- InGaZnO4 in the amorphous phase, metal with a share of the trapped electrons at interstitial H (charge -1; with two electrons trapped on metals): HSE06 on r²SCAN geometries (remark: such values missed their lab check, which had only other elements; a learned potential made the glass; some sites may ionize in a larger cell; some sites aren't minima in HSE06; most sites include a lasting rearrangement of the glass; most sites are probably less stable than at charge +1) size of the quadrupole coupling C_Q of ¹¹⁵In (mean over the 32 sites where it's bonded to 4 O) 287 MHz, size of the quadrupole coupling C_Q of ¹¹⁵In (mean over the 14 sites where it's bonded to 5 O) 223 MHz
- reaction IrCp(CO)2(g) + 2 H2O(g) → Ir(s) + 3/4 CpH(g) + 3/4 CO2(g) + 5/2 CO(g) + 9/4 H2(g): optB88-vdW//rev-vdW-DF2 (remark: this method missed its lab check, putting depositions too far uphill) electronic reaction energy 2.34 eV, reaction free energy with each gas at 1 bar (200 °C) -0.22 eV, reaction free energy with each gas at 1 bar (300 °C) -0.64 eV, reaction free energy with each gas at 1 bar (400 °C) -1.06 eV
- MoN(CO)3 adsorbed on Mo/N-terminated β-Mo2N(001): RPBE//rev-vdW-DF2 (remark: the same calculation in rev-vdW-DF2 missed its lab check) formation energy (against Mo(s), CH4(g), H2O(g), NH3(g) and H2(g)) 5.86 eV
- amorphous Al2O3 with 7.2 OH per nm², reaction O-H* + MoCl5 → O-MoCl4* + HCl at a full inhibitor layer of benzotriazole (bound by benzotriazole + OH* → C6H4N3* + H2O; 3.6 per nm²), 1.11 nm² cell, gas at 10 Pa: transition-state theory on rev-vdW-DF2//r²SCAN+rVV10 (remark: not checked against measurements; a structure isn't fully relaxed; from a constrained structure, not a true saddle; one patch of a glass that a learned potential made; the final products' energy is unknown; the slab has a lower form; with estimated vibrations) log10 of the net rate per site in s⁻¹, ignoring competing reactions (250 °C) -35.2, log10 of the net rate per site in s⁻¹, ignoring competing reactions (400 °C) -27.9, log10 of the net rate per site in s⁻¹, ignoring competing reactions (550 °C) -23.2
- amorphous TiO2 surface with an OH density of 4.1 nm⁻², reaction [C2H5O]* + HfCl4 → Cl* + [C2H5O]HfCl3 at a full inhibitor layer of ethanol (bound by EtOH + OH* → C2H5O* + H2O; 4.1 per nm²), less one molecule per cell,, surface cell area 1.46 nm²: optB88-vdW//r²SCAN+rVV10 (remark: not checked against measurements; in the adsorbed product the ligand only bridges to the surface; one patch of a glass that a learned potential made) reaction energy (from the separated reactants to the adsorbed products) -1.81 eV
- amorphous HfO2 with 6.7 OH per nm², reaction Hf(NEtMe)4 → HfC12H32N4(H)* (in which the surface's O-H bond parts, with what it took from the surface in brackets; Hf(NEtMe)4 = tetrakis(ethylmethylamido)hafnium) at a full inhibitor layer of bis(dimethylamino)dimethylsilane (bound by SiMe2(NMe2)2 + H* → SiC4H12N* + C2H7N; 1.7 per nm²), less one molecule per cell,, 1.19 nm² cell: rev-vdW-DF2//r²SCAN+rVV10 (remark: not checked against measurements; one patch of a glass that a learned potential made) transition-state energy (relative to the separated reactants) -1.20 eV, shift of the transition-state energy by the inhibitor (inhibited less uninhibited surface, each at its best site) 0.03 eV
- (101) face of alpha-cristobalite SiO2 carrying 4.9 hydroxyls per square nanometre as single silanols, O atom (in C2H8HfInO3; bonded to H, Hf and In) of the adsorbed product of the step Hf-O-H* + InMe3 → Hf-O-InMe2* + CH4 (earlier: HfCl4 binds at O-H and loses Cl as HCl, then H2O replaces the grafted group's Cl with OH, releasing HCl (three times)), coverage = 0.61/nm2: r²SCAN on r²SCAN+rVV10 geometries (remark: the product may have lower forms) Bader charge of O (ground state) -1.31 e, Bader charge of O (with the core hole, counting its charge) -0.77 e, adsorbate's gain of Bader electrons with the core hole (which overstates the charge transfer) 0.15
- CrB-type ZrAl in Cmcm, r²SCAN geometry, a < c < b setting: r²SCAN product ρλ of resistivity and mean free path (constant mean free path, along a) 7.30 ×10⁻¹⁶ Ω m², product ρλ of resistivity and mean free path (constant mean free path, along b) 22.2 ×10⁻¹⁶ Ω m², product ρλ of resistivity and mean free path (constant mean free path, along c) 20.9 ×10⁻¹⁶ Ω m², product ρλ of resistivity and mean free path (constant mean free path, from the conductivity's mean over directions) 13.1 ×10⁻¹⁶ Ω m²
- Ta(110) (clean surface), ordered monolayer of the phosphonic acid C4H11O3P (R-PO(OH)2 → RPO3H* + ½ H2, R = butyl): r²SCAN+rVV10 on rev-vdW-DF2 geometries (remark: this kind of calculation missed its lab check; at one density or more, a proton has passed between the heads, so the equation gives their average form) packing density with the lowest energy per molecule (out of 3.72, 4.35 and 5.21) 4.35 molecules/nm²
- bare TiN(100), full inhibitor layer of 1,2-ethanedithiol (bound by ethanedithiol → C2H5S2* + ½ H2), 1.78 nm² cell, 3.4 molecules per nm²: r²SCAN+rVV10 work function 3.09 eV
- Sc2BC2 in I4/mmm, r2SCAN structure: HSE06 product ρλ of resistivity and mean free path (constant mean free path, along a) 21.0 ×10⁻¹⁶ Ω m², product ρλ of resistivity and mean free path (constant mean free path, along c) 11.2 ×10⁻¹⁶ Ω m², product ρλ of resistivity and mean free path (constant mean free path, from the conductivity's mean over directions) 16.3 ×10⁻¹⁶ Ω m²
- (001)-oriented polar orthorhombic Hf0.5Zr0.5O2 (space group Pca2_1) between short-circuited oxygen-terminated IrO2(100) electrodes, 8 cation planes thick, ordered alloy, rutile IrO2 strained to fit the film, abrupt single-domain model, polarization counted from cubic fluorite, polarized from bottom to top, with one O moved from the film's outermost layer into the electrode at the bottom interface, one per 79 Å², neutral cell: LDA on r²SCAN+rVV10 geometries (remark: not checked against measurements; the defect is spread over several sites; an unfinished lab check has two electrodes in the wrong order; the film became distorted at an interface) energy to move that O into the electrode 5.55 eV
- c-BN, diffusion of interstitial chlorine, path: the lowest for long-range travel, charge +1: r²SCAN (remark: not checked against measurements) migration barrier at a hydrostatic volume change of -1.5% 2.903 eV, migration barrier at a hydrostatic volume change of +1.5% 2.998 eV, migration barrier at -2% biaxial strain in the (001) plane in the most favourable orientation 3.398 eV, migration barrier at +2% biaxial strain in the (001) plane in the most favourable orientation 3.124 eV, migration barrier at -1% strain under uniaxial stress along [110] in the most favourable orientation 2.908 eV, migration barrier at +1% strain under uniaxial stress along [110] in the most favourable orientation 2.952 eV
- NbC in Fm-3m, interstitial H, most stable site, H next to 1 C: r²SCAN (remark: rough, from a coarse k-mesh) relaxation volume 4.0 Å³
- SiH2(GeH3)–GeH3 + H2O (aqueous Si–Ge cleavage assisted by HF, SiGe cluster model), explicit solvation by 3 extra waters, 1 molar etchant, direct channel, not via an adduct: ωB97M-V/C-PCM//B3LYP-D4 (remark: this method missed its lab check; ωB97M-V's barriers for Ge and SiGe are far above those from measured etch rates) Gibbs energy barrier at 25 °C (largest rise from the reactants or any minimum reached first) 136.2 kJ/mol, log10 of the Eyring rate per bond in s⁻¹ (25 °C, 1 mol/L of etchant) -11.1
- gas-phase dissociation ScCl2(SMe) → ScCl(SMe) + Cl: PBE0-D3(BJ)//ωB97X-D3(BJ) (remark: not checked against measurements) bond dissociation energy at 0 K 5.29 eV
- [TaOCl(OH)3(H2O)]⁻ in aqueous solution, distorted coordination octahedron, total spin 0: ωB97M-V/SMD//B3LYP-D4 with no outer waters Wiberg bond order from Ta to Cl 0.31, Wiberg bond order from Ta to oxo 1.68, lowest Wiberg bond order from Ta to hydroxide 0.76, highest Wiberg bond order from Ta to hydroxide 0.83, Wiberg bond order from Ta to water 0.29
- H-passivated Si(100)-2×1 (one H on every dimer atom) after H-to-Cl exchange at an areal density of 6.8 nm⁻², recoil ejection of SiCl from the surface, whole SiCl group kicked along the outward surface normal, 3 Si–Si bonds to the surface, group's Si atom 1.94 Å below the topmost atom, 1.18 nm² cell, 0 K: r²SCAN+rVV10 on r²SCAN geometries (remark: the same calculation in r2SCAN missed its lab check on differences between elements' cohesive energies) frozen-atom removal energy (to take neutral SiCl far away with every atom frozen) 6.50 eV
- amorphous InGaZnO4 with an amorphous Al2O3 overlayer, Al atom (bonded to 3 O at 1.72 to 1.77 Å and 1 N at 1.87 Å; bonded to the added N; 0.5 Å into the amorphous Al2O3 from the interface) at an O vacancy with added N (charge +1; 0.1 Å into the amorphous InGaZnO4 from the interface) in a stack: PBEsol ΔSCF on HSE06 geometries (remark: atoms' shifts narrowly missed their lab check; one small model of the interface; includes a wider rearrangement of the stack; the frozen core made Al's shifts 12% off in test molecules) core-level Al 2p binding-energy shift (relative to the same atom without the defect) 0.54 eV, initial-state part of the Al 2p shift (relative to the same atom without the defect) 0.63 eV, final-state (screening) part of the Al 2p shift (relative to the same atom without the defect) -0.09 eV
- single Ca atom on free-standing monolayer 1H-MoS2 with one S of the top layer substituted by O, relaxed adsorption configuration, approached from below: r²SCAN+rVV10 (remark: this method missed its lab check) height above the sheet's mid-plane -3.37 Å
- HCl on an otherwise clean Re(0001) surface, molecularly adsorbed at 0.95 per nm²: RPBE (remark: the same calculation in r2SCAN+rVV10 missed its lab check; at best metastable, as a reacted form is lower in r2SCAN+rVV10) adsorption energy (negative if bound) -0.04 eV
- amorphous In-Ga-Zn-O (In:Ga:Zn = 1:3:2), O atom (neighbours Ga at 1.89 Å (which has 4 O), Zn at 1.97 Å (4 O), Ga at 2.01 Å (5 O), In at 2.23 Å (5 O); 3.13 Å from the defect) at an O vacancy (charge +2; the missing O was bonded to 2 In and 1 Zn; nearest metals In at 2.2 Å, In at 2.5 Å, Zn at 2.7 Å, Ga at 3.4 Å and Ga at 3.5 Å), broadened by 1 eV, energy scale aligned to the experimental peak of ZnO: LAK with a full core hole on r²SCAN geometries (remark: such values missed their lab check; a learned potential made the glass; includes a lasting rearrangement of the glass) onset of the O K-edge absorption (where the cross-section reaches 0.25 Mb) 532.58 eV, centroid of the O K-edge absorption (over 528 to 548 eV) 538.62 eV, peak energy of the O K-edge absorption (1st of 2 peaks) 535.3 eV, peak energy of the O K-edge absorption (2nd of 2 peaks) 540.6 eV
- near-interface V_N in a SiO2/Si3N4 stack, a-Si3N4, 0.7 Å from interface 1, 3-Si-bonded site, EF at a-Si3N4 VBM, chemical potential from the N2 molecule: r²SCAN (remark: one site in one model; not checked against measurements) formation energy (charge 0) 4.70 eV, formation energy (charge -1) 6.90 eV
- HF-induced splitting of Si(NH2)3-NHBH2 (SiBN model cluster) at its Si–N bond under aqueous conditions, extra explicit waters: 3, etchant: 1 M, mechanism: associative: DLPNO-CCSD(T)/CBS//B3LYP-D4 plus ωB97M-V/SMD solvation (remark: this method missed its lab check) Gibbs energy of the reactant complex relative to the separated reactants (25 °C) 9.6 kJ/mol, Gibbs energy of the first transition state relative to the separated reactants (Si-F forms, 25 °C) 11.9 kJ/mol, Gibbs energy of the first intermediate relative to the separated reactants (adduct, 25 °C) -45.9 kJ/mol, Gibbs energy of the second transition state relative to the separated reactants (Si-O forms and 2 H transfers, 25 °C) 35.9 kJ/mol, Gibbs energy of the second intermediate relative to the separated reactants (adduct, 25 °C) -56.8 kJ/mol, Gibbs energy of the third transition state relative to the separated reactants (Si-N breaks and 2 H transfers, 25 °C) 42.5 kJ/mol
- bare W(110), ordered monolayer of the alkyne C20H38 (R-C≡CH → RCC* + ½ H2, R = octadecyl), 3.54 molecules per nm², 1 per cell: BEEF-vdW on rev-vdW-DF2 geometries (remark: this kind of calculation missed its lab check; such changes were mostly too negative) change in work function on coating -0.98 eV
- 4H-SiC, silicon vacancy paired with nitrogen incorporated on the carbon sublattice, 4H polytype, charge -2, spin 1/2, on the hexagonal site of C and the quasi-cubic site of Si, about C1 symmetry, nucleus: Si with 4 C at 1.83 to 1.90 Å, 1.83 Å from the atom with the most spin, the higher in isotropic coupling's size of 2 such: DD-PBE0 on HSE06 geometries (remark: the isotropic part lacks core polarization) isotropic ²⁹Si hyperfine coupling a 29.2 MHz, axial ²⁹Si hyperfine coupling b (A∥ = a + 2b) 0.51 MHz
- gas-phase oxidative addition Rh(C2H4)Cp + CH3CH2I → Rh(C2H4)(C2H5)CpI: PBE0-D3(BJ)//ωB97X-D3(BJ) (remark: the same calculation in ωB97M-V missed its lab check on activation energies; backside and radical paths weren't searched) activation enthalpy at 298 K (from separated reactants, singlet path) -0.4 kJ/mol
- HF-mediated Si–N bond cleavage in the Si(NH2)3-N(SiH3)2 cluster model of SiN_x in water, extra explicit waters: 3, etchant: 1 M, mechanism: associative: r²SCAN-D4/SMD//B3LYP-D4 (remark: this method missed its lab check) Gibbs energy of the reactant complex relative to the separated reactants (25 °C) -0.8 kJ/mol, Gibbs energy of the first transition state relative to the separated reactants (Si-F forms, 25 °C) 10.9 kJ/mol, Gibbs energy of the first intermediate relative to the separated reactants (adduct, 25 °C) -41.3 kJ/mol, Gibbs energy of the second transition state relative to the separated reactants (2 H transfers, 25 °C) -10.1 kJ/mol, Gibbs energy of the second intermediate relative to the separated reactants (adduct, 25 °C) -12.2 kJ/mol, Gibbs energy of the third transition state relative to the separated reactants (Si-O forms, 25 °C) 10.9 kJ/mol
- amorphous HfO2 between TiN(001) electrodes with 5.2 more O per nm², Ti atom (bonded to 5 N at 2.04 to 2.14 Å and 1 Cl at 2.42 Å; bonded to the added Cl; in the electrode's outer plane) at Cl on O's site (2.3 Å into the amorphous HfO2 from the electrode's outer plane) in a stack: PBEsol ΔSCF on r²SCAN geometries (remark: atoms' shifts narrowly missed their lab check; one small model of the interface; the stack has a lower, rebuilt form) core-level Ti 2p3/2 binding energy (from the Fermi level, calibrated to one measured line) 455.88 eV, core-level Ti 2p binding-energy shift (relative to the mean line inside the electrode without the defect) 0.38 eV, initial-state part of the Ti 2p shift (relative to the mean line inside the electrode without the defect) 0.36 eV, final-state (screening) part of the Ti 2p shift (relative to the mean line inside the electrode without the defect) 0.02 eV
- 2H-MoTe2 in P63/mmc, Si on Mo's site: DD-RSH-CAM highest stable charge 1 e
- the gas-phase dissociation WH2F3⁺ → WH2F2 + F⁺: ωB97M-V//ωB97X-D3(BJ) (remark: not checked against measurements; a ground state's spin is unsure) dissociation energy at 0 K 13.46 eV
- C in Fd-3m, (111) CTB, εxx = εyy = −2%, with x and y in the plane: HSE06 on r²SCAN geometries (remark: not checked against measurements) fault energy 73.0 mJ/m²